First-principles data

According to PBEsol+D3(BJ), monoclinic GaAl₂In₂Sb₅ in Cm (remark: doubtful: it includes the strain energy of another functional's geometry) has an enthalpy of mixing ΔH_mix from the Imm2 end members GaAl₄Sb₅ and GaIn₄Sb₅ of 1.032 meV/atom.